Computed values

Task: estimate the Stillinger-Weber (force field) result for CdHg3S2Te2 in R3m.
Answer: volume per atom 29.1 Å^3/atom

Task: estimate the DFT (PBEsol) result for La3Ni2N3P2 in I4/mmm.
Answer: near-Fermi-level density of states (DOS, window half-width ≈ 0.4 eV) 0.314 states/eV per atom

Task: estimate the LDA+U result for a thin film exposing the (100) face of Rb2NiH4 (about 9 Å thick (on the ordered crystal's own axes)).
Answer: CBM depth below vacuum 2.32 eV

Task: estimate the r2SCAN+rVV10 result for gold substituting for silver in Ag2HgSnS2Te2 in Fmm2 (1 in 8).
Answer: energy of substitution 0.36 eV

Task: estimate the hybrid DFT (HSE06) result for neutral sulfur on the germanium site (site 1 of 4) in SnGe4S2Te3 in Cm (30-atom cell).
Answer: calculated maximum bandgap in the neighbourhood of the Fermi energy 0.252 eV and calculated energy gap between occupied and unoccupied states 0.000 eV

Task: estimate the DFT-LDA result for I substituting for S in Ag2CuSbS4 in I-42m (1 in 16) (remark: doubtful: it includes the strain energy of another functional's geometry).
Answer: energy of substitution -0.06 eV

Task: estimate the DFT (PBEsol) result for the KP(100) surface in P212121 (12.0 Å film).
Answer: surface formation energy 0.45 J/m^2

Q: What does HISS give for a neutral Li interstitial in V3O7 in Pmmn (40-atom cell) (remark: doubtful)?
A: The calculated maximum bandgap in the neighbourhood of the Fermi energy is 1.440 eV.

Q: What does hybrid DFT (HSE06) give for molybdenum substituting for silicon in SrSiO3 in Pm-3m (1 in 8) (remark: doubtful: differences from other cells or methods may come from unequal k-meshes, smearings or other settings)?
A: The largest local magnetic moment (spin contribution) is 1.599 μ_B.

Task: estimate the vdW-DF2 result for the Sc5Ru4In(101) surface in P4/mmm (12.6 Å film).
Answer: near-Fermi-level density of states (DOS, window half-width ≈ 0.2 eV) 0.742 states/eV per atom

Q: What does HSE06+D3(BJ) give for a neutral At vacancy in LaSAt in R-3m (24-atom cell)?
A: The calculated maximum bandgap in the neighbourhood of the Fermi energy is 2.614 eV, the calculated energy gap between occupied and unoccupied states is 0.514 eV, the total spin magnetic moment of the cell is 1 μ_B and the largest local magnetic moment (spin contribution) is 0.072 μ_B.

Q: What does DFT-LDA give for the Mg4PdZn2(0001) surface in R-3m (7.2 Å film) (remark: doubtful)?
A: The near-Fermi-level density of states (DOS, window half-width ≈ 0.2 eV) is 0.387 states/eV per atom.

Q: What does DFT (PBEsol) give for a thin film exposing the (110) face of Ni3InAl2 (about 8 Å thick (on the ordered crystal's own axes), with Si for the outermost Al)?
A: The nearest-neighbor distance averaged over all atoms is 2.434 Å, the vertical height h between the lowest and highest atoms is 6.819 Å and the nearest-neighbour separation between a substitutional atom and the host film is 2.348 Å.

Q: What does PBEsol+DMFT give for Ge substituting for Si (site 3 of 7) in MoSi7C8 in P3m1 (14.3% Ge)?
A: The largest long-lived d-shell local moment in the paramagnetic state is 0.124 μ_B and the max. d-shell μ_inst is 1.745 μ_B.

Q: What does hybrid DFT (HSE06) give for the PbCd2Se3(010) surface in C2/c (12.3 Å film)?
A: The calculated direct band gap is 1.700 eV.

Task: estimate the DFT (r2SCAN) result for W substituting for Ta in a sheet of TaMoS2Te2 (1 in 6).
Answer: length of lattice vector a 3.451 Å, lattice parameter b 5.980 Å, vertical height h between the lowest and highest atoms 3.357 Å, average bond length at the dopant site (3 nearest neighbors) 2.408 Å and relative change in area per atom -0.788 %

Q: What does PET-OMat-S+D3(BJ) (machine-learned potential) give for Mg2VI6 in P-31m?
A: The E_f is -1.16 eV atom⁻¹.

Task: estimate the DFT (PBEsol) result for the (10-11) surface of TiCo6Sn6 in P6/mmm (12.0 Å film).
Answer: nearest-neighbor distance averaged over all atoms 2.543 Å, extent of the slab's atomic coordinates along the surface normal 11.06 Å and shortest interatomic distance d_min 2.301 Å

Q: What does vdW-DF3-opt1 give for WSnS4 in Pmmn?
A: The near-Fermi-level density of states (DOS, window half-width ≈ 0.4 eV) is 0.386 states/eV per atom.

Task: estimate the vdW-DF3-opt2 result for the ZrZn2Sb(100) surface in I-4m2 (7.9 Å film).
Answer: work function Φ 4.25 eV

Task: estimate the hybrid DFT (HSE06) result for the W2Pt3Pd(110) surface in Pmm2 (6.8 Å film).
Answer: near-Fermi-level density of states (DOS, window half-width ≈ 0.2 eV) 0.503 states/eV per atom

Task: estimate the hybrid DFT (HSE06) result for the CaSn2Bi2(001) surface in Cmcm (4.6 Å film).
Answer: near-Fermi-level density of states (DOS, window half-width ≈ 0.2 eV) 0.292 states/eV per atom

Q: What does hybrid DFT (HSE06) give for the VPt(110) surface in P4/mmm (9.4 Å film) (remark: doubtful: it includes the strain energy of another functional's geometry)?
A: The surface formation energy is 3.00 J/m^2.

Q: What does SevenNet-0 (machine-learned potential) give for Mg3ZnSeS2Te in Pmm2?
A: The ΔE_mix vs. Pmm2 Mg3ZnSe3Te and Pmm2 Mg3ZnS3Te is 8.310 meV/atom.